Calculated properties

Formula  Symmetry  System  Method  Remark  Result
(2×1) phase of H-covered Ge(001)  -  reaction CH3(g) + H* → CH4(g) (abstraction by a radical) at a surface Ge atom, 2.56 nm² simulation cell  r2SCAN+rVV10  -  d(C–H) at the TS (bond formed) 2.04 angstrom; d(Ge–H) at the TS (bond cleaved) 1.57 angstrom; lower bound on ν$_{imag}$ at the transition state 137 cm⁻¹
α-phase PdCl$_{2}$(110)  -  reaction Pd* + 2 Cl* + 2 THF(g) → Pd vacancy + PdCl2(THF)2(g) at a top Pd atom (originally bonded to 4 Cl), in-plane supercell area: 1.55 nm2  rev-vdW-DF2//r2SCAN+rVV10  not checked against measurements  overall reaction energy per removed atom 2.32 eV
SiOₓ glass (x = 1.75, simulated as Si$_{40}$O$_{70}$)  -  reaction Si-Si + HCl → Si-Cl + H-Si of one molecule with one Si-Si bond, one 2.3-Å bond chosen because its product lies low, the Si under attack bonded to 3 O and 1 Si, the departing Si to 3 O and 1 Si at 110°, 110° and 111° to that bond  PBE0-D3(BJ) on r2SCAN+rVV10 geometries  barely checked against measurements; the glass is a bond-switching model; other bonds change too; probably about 0.2 eV too low, to judge by coupled cluster on molecules; the highest of 2 saddles  transition state energy E$_{TS}$ (referenced to the free gas and pristine glass) 2.07 eV; activation energy relative to the molecule's lowest-energy state next to the bond 2.50 eV
the reaction SiHCl3* → SiHCl2* + Cl* on Si-terminated NbSi2(10-12) precovered with 9.1 Cl per nm²  -  1.53 nm² cell  harmonic transition-state theory on r2SCAN+rVV10//rev-vdW-DF2  the same calculation in rev-vdW-DF2 missed its lab check on clean surfaces' barriers; the layer has a lower arrangement that the search missed; the surface itself rearranges; counts from the reactant's rearranged layer; the top may be too high, as its layer is in a higher form than the reactant's; the search may have missed a lower arrangement of the layer; may include a further rebuilding of the surface  log10 of the unblocked reaction probability per gas-surface encounter at 300 °C (no blocking by the layer) -21.2
OH-terminated anatase TiO$_{2}$(001) (4.7 terminal OH nm⁻²)  -  I atom (bonded to Ti of the surface) of reacted SiH2I2 (split into H2ISi (on O) and I (on Ti)), surface concentration Γ = 0.78 nm⁻²  HSE06 ΔSCF on r2SCAN+rVV10 geometries  not checked against measurements; the real surface's full reconstruction is left out; other products may be lower  I 3d5/2 BE shift (reference: I attached to Si in SiH$_{2}$I$_{2}$ vapor) -2.44 eV
initially adsorbate-free monoclinic WO$_{3}$(001) after uptake of 0.9 HCl per nm²  -  in-plane supercell area: 1.08 nm2  r2SCAN+rVV10  from a provisional projection  mean ICOHP of the intact W–O back bonds before modification, for surface W bonded to 1 Cl of the added atoms -7.78 eV; ⟨ICOHP⟩ of intact W–O backbonds, after modification, surface W with 1 added Cl -7.30 eV
protolytic elimination of HCl from Nb(OH)Cl₄ + H₂O to form Nb(OH)₂Cl₃ in the gas phase  -  -  transition-state theory with Eckart tunneling on CCSD(T)//ωB97X-D3(BJ)  the same calculation in ωB97M-V missed its lab check on rates; its basis overbinds saddles with such heavy atoms, so the barrier is probably too low  log₁₀ of the second-order rate constant (cm³ molecule⁻¹ s⁻¹) in the infinite-pressure limit at 100 °C -15.3; log₁₀ of the second-order rate constant (cm³ molecule⁻¹ s⁻¹) in the infinite-pressure limit at 200 °C -15.0; log₁₀ of the second-order rate constant (cm³ molecule⁻¹ s⁻¹) in the infinite-pressure limit at 300 °C -14.7; log₁₀ of the second-order rate constant (cm³ molecule⁻¹ s⁻¹) in the infinite-pressure limit at 400 °C -14.5
Si(001)–SiO$_{2}$ interface  -  O atom (bonded to 2 Si at 1.62 to 1.65 Å with an angle of 137°; 2.3 Å from the defect's centre; 1.9 Å into the amorphous SiO2 from the interface) at a Si dangling bond (backed by three O) with added Br (charge 0; 2.9 Å into the amorphous SiO2 from the interface) in a stack  HSE06  one small model of the interface  ground-state intrinsic atomic orbital charge q$_{IAO}$ of O -0.91 e
purple plague  Fm$\bar{3}$m, no. 225  niobium diffusion by exchange with a vacancy, substitutional on the Al site, paired with V_Al  PBEsol on r2SCAN geometries  the same calculation in r2SCAN missed its lab check  activation energy of diffusion at a fixed vacancy concentration 0.94 eV
Fe on In's site near the interface of amorphous HfO2 on amorphous In3GaZn2O8  -  0.7 Å into the amorphous In3GaZn2O8 from interface 2, at a site bonded to 6 O  r2SCAN  one site in one model; the glass itself may hold the carrier; includes a wider rearrangement of the stack  E$_{t}$ − E$_{v}$ (+1/0), a-In$_{3}$GaZn$_{2}$O$_{8}$ 0.95 eV
beta-gallium oxide  C2/m, no. 12  rhenium-on-gallium substitution (Re$_{\mathrm{Ga}}$), Ga sublattice position coordinated by 4 O atoms, mean separation 1.84 Å, total spin magnetization 0 μB (charge state +4), 1 μB (charge state +3), metastable state of the +3 defect  r2SCAN  such energies were too low in their lab check  vertical photoluminescence energy for electron capture at charge +4 1.21 eV
the product complex of the gas-phase abstraction Nb(CH3O)5 + NH2 → Nb(CH3O)4(HCHO) + NH3  -  doublet  ωB97X-D3(BJ)  -  molar entropy at 298 K and 1 bar referenced to the isolated reactants -151.2 J/(mol K); d(Nb–N) of the additional bond between the reactants 2.39 angstrom; Mayer bond order of the additional Nb–N bond between the two reactants 0.40; Hirshfeld fragment charge (first reactant) -0.06 e; total spin population on the atoms of the first reactant 0.98
single Sr atom on suspended single-layer GaSe with one V_Se in the top face  -  -  RPBE on r2SCAN+rVV10 geometries  not checked against measurements; from below, a trap on the path costs more to leave  energy barrier for penetration through the sheet from above, measured from the landing site 1.25 eV; penetration barrier from below, relative to the landing site 1.00 eV
wurtzite zinc oxide  -  arsenic-on-oxygen substitution (As$_{\mathrm{O}}$), N↑ − N↓ equivalent to 0 μB at q = +5 and 1 μB at q = +4, higher-lying local minimum at q = +5  HISS + one-dimensional multiphonon theory with HSE06 coupling  it has rearranged away from the named sites; one charge is never the lowest (negative U); the same atoms are lower as another defect; an unsure charge correction; one vibration describes it poorly; from an extrapolated curve; other routes probably dominate; such values missed their lab check badly, and real capture can be far faster  electron capture cross-section σ$_{n}$ at room temperature via direct multiphonon emission, defect charge q = +5 before capture 9.5e-15 cm²
Ga-Zn-O in the amorphous phase (Ga:Zn at. ratio 2:1)  -  H that isn't a hydroxyl's at an O vacancy holding one H (charge 0; with one electron trapped on metals)  LAK on r2SCAN geometries  not checked against measurements; a learned potential made the glass; such forms are almost never the stable ones; some sites may ionize in a larger cell; some sites aren't minima in HSE06  mean ¹H A$_{iso}$ over 26 sites 54 MHz; minimum isotropic ¹H hyperfine coupling constant over 26 sites 1.0 MHz; max. a$_{iso}$(¹H) over 26 sites 159 MHz; ¹H isotropic hyperfine coupling (A$_{iso}$) scatter (1σ, N = 26 sites) 50 MHz; mean isotropic hyperfine coupling constant of ¹H over the 3 sites bonded to 1 Ga 33 MHz; mean isotropic hyperfine coupling constant of ¹H over the 9 sites bonded to 2 Ga 65 MHz
monoclinic zirconia  -  fluorine–yttrium defect pair (F$_{\mathrm{i}}$–Y$_{\mathrm{Zr}}$), charge state -2  r2SCAN  -  mean Bader charge per atom for 2 O atoms lying 2.0 Å from the defect center -1.29 e; Q_O (Bader, single atom at r = 2.5 Å from the defect centre) -1.38 e; Q_O (Bader, single atom at r = 2.7 Å from the defect centre) -1.31 e; Q_Zr (Bader, single atom at r = 2.8 Å from the defect centre) 2.65 e; Bader charge on a single O atom at 3.0 Å from the defect centre, the lower of 2 distinct values there -1.37 e; average Bader charge of 2 O atoms 3.0 Å from the defect center (higher-valued of 2 types at that distance) -1.30 e
the aqueous oxidation of the Ge-Se bond of GeH2(OH)-SeGeH3 (a cluster model of GeSe) by H2O2  -  3 further explicit waters, etchant at 1 mol/L, multistep oxidation  LC-ωPBE-D3(BJ)/SMD//B3LYP-D4  this method missed its lab check  ΔG$_{PC}$ relative to isolated reactants (T = 25 °C) -171.7 kJ mol⁻¹
transition state of the gas-phase protolysis RuCp2 + CH3CH2OH → Ru(CH3CH2O)Cp + CpH  -  reaction path with spin multiplicity 1  ωB97X-D3(BJ)  -  imaginary frequency magnitude 1070 cm⁻¹; Hirshfeld fragment charge (first reactant) 0.11 e
hexagonal germanium dioxide  -  yttrium-on-germanium substitution (Y$_{\mathrm{Ge}}$), defect charge +2, electron spin 3/2, point symmetry ~C1  PBEsol on HSE06 geometries  a lower, rearranged state exists; a state with opposed spins is lower; the ground state is unsure  sum of Ge atomic spin populations -0.03 electrons; sum of O atomic spin populations 3.05 electrons; sum of Y atomic spin populations -0.02 electrons
tungsten  Pm$\bar{3}$n, no. 223  Mn$_{\mathrm{i}}$ migration  PBEsol on r2SCAN geometries  the same calculation in r2SCAN missed its lab check  height of the highest saddle point above the substitutional configuration of the diffusing atom 5.42 eV
Ta2Si  I4/mcm  free-standing 0.78 nm thick (101) film, 12 atomic layers, both faces Ta-terminated and cut 0.34 Å above the next Si layer  RPBE on rescaled r2SCAN geometries  -  Fermi-level DOS per atom 0.884 states/(eV atom)
(2×1)-reconstructed Si$_{0.5}$Ge$_{0.5}$(100) surface with each dimer atom terminated by one hydrogen atom  -  etch step (*Ge)(*Si)(*SiH)GeF + HF(g) → (*Si)(*SiH)GeF2 + *GeH (HF breaking the Ge-Ge back bond), at the reacting Ge, whose initial neighbours F, Si, Si and Ge sit at 1.77, 2.40, 2.47 and 2.44 Å, with cleavage of the 2.44 Å bond, lateral cell area 1.22 nm²  r2SCAN+rVV10  its k-points omit Γ, so the gap may be too wide; one random arrangement of the alloy  position of the slab's highest filled level prior to reaction, with the vacuum level set to zero -5.38 eV; vacuum-aligned LUMO level of the starting slab -3.73 eV
NH$_{2}$ substituting for Te in freestanding monolayer 2H-MoTe$_{2}$  -  -  r2SCAN+rVV10  such values missed their lab check  (+/0) charge transition level above the VBM 0.66 eV; (+/0) charge transition level below the CBM 0.52 eV; Fermi-level position of the +1/0 charge-state transition, with the vacuum level as zero -4.42 eV
Si(100)-(2×1), with one Cl on each dimer atom  -  etch step Cl2(g) → Cl (held as an anion, near the surface but with no covalent bond to it) + Cl (on the site's neighbour Si and the site's own Si), with the surface's Si-Si (the named bond) parted (the first reaction of Cl2 near the Si-Si back bond of (*Ge)(*Si)SiCl2; once the site has reacted with 1 Cl2; Ge in place of one of the site's Si neighbours), 1.18 nm² cell  transition-state theory on RPBE//r2SCAN+rVV10  r2SCAN+rVV10 missed its lab check on barriers; another bond may react more easily; includes the strain of a crowded layer  base-10 logarithm of the reaction rate in s⁻¹ per unoccupied site, starting from the gaseous reactant at 1 Torr and 25 °C -23.6; base-10 logarithm of the reaction rate in s⁻¹ per unoccupied site, starting from the gaseous reactant at 1 Torr and 250 °C -12.3; base-10 logarithm of the reaction rate in s⁻¹ per unoccupied site, starting from the gaseous reactant at 1 Torr and 600 °C -6.2
copper  Fm$\bar{3}$m, no. 225  Co_Cu-O_i pair, periodic simulation cell of 108 sites  r2SCAN  not checked against measurements; a lower filling of the d orbitals may be missing; only an order of magnitude, with no vibrational entropy  log₁₀ K$_{eq}$ for the pairing reaction X + Y ⇌ XY at 100 °C (dilute limit, concentrations normalized per host atom) 3.5; log₁₀ K$_{eq}$ for the pairing reaction X + Y ⇌ XY at 400 °C (dilute limit, concentrations normalized per host atom) 2.3
bare Ru(10$\bar{1}$0) following iodine adsorption, 4.4 × 10¹⁴ cm⁻² I added  -  reaction HI(g) → I(surface) + 1/2 H2(g), in-plane supercell area: 0.92 nm2  rev-vdW-DF2//r2SCAN+rVV10  r2SCAN+rVV10 missed its lab check; r2SCAN+rVV10's magnetism here may be an artefact  mean differential reaction energy over the range from zero to this coverage -2.46 eV
monoclinic arsenic triselenide  P2$_{1}$/c, no. 14  potassium-on-arsenic substitution (K$_{\mathrm{As}}$), occupying 4e with 3 Se neighbours at an average 2.42 Å  DD-RSH-CAM  -  (0/2-) charge transition level above the VBM 1.49 eV; (0/2-) charge transition level below the CBM 0.67 eV
diffusion of the pair of substitutional S and a vacancy on Si sites in bulk MnP-type NiSi  -  -  RPBE  not checked against measurements  activation barrier for migration 1.37 eV
rutile TiO2 with 2 Y for Ti and 1 Mo for Ti in 16 formula units  -  lowest arrangement found, stress-free, space group P1, the ideal rutile cell's axes a ≤ b  LDA  the same calculation in PBEsol on the r2SCAN+rVV10 structure missed its lab check; the rutile cell is partly reconstructed; the rutile cell can't hold a distortion that may lower it  optical dielectric constant along the a axis 6.90; ε$_{∞}$ along b 6.85; electronic (ion-clamped) permittivity along c 7.79
otherwise clean Ge(001)-(2×1) with the first atom dimerised to one P atom  -  reaction Cl* + H* → HCl(g) (recombinative desorption) at neighbouring atoms of two dimers in one row (Ge-Cl and Ge-H), 2.56 nm² simulation cell  r2SCAN+rVV10  not checked against measurements  energy of reaction to the separated products 2.12 eV; energy change of reaction up to the adsorbed products 1.81 eV; desorption energy E$_{des}$ (gaseous product) 0.31 eV
rs-GaN with 16.7 cation% Ca and 8.33 cation% Nb  -  fully relaxed, single Ga$_{36}$Ca$_{8}$Nb$_{4}$N$_{48}$ SQS  r2SCAN+rVV10  -  cell volume per cation 21.88 Å³
protolytic elimination of HCl from WO(OH)₃Cl + H₂O to form WO(OH)₄ in the gas phase  -  -  ωB97X-D3(BJ)  -  ΔS‡(298 K, 1 bar) relative to separated reactants on the singlet surface -158.8 J/(mol K); ZPE contribution to ΔH‡ relative to the separated reactants on the singlet surface 0.2 kJ mol⁻¹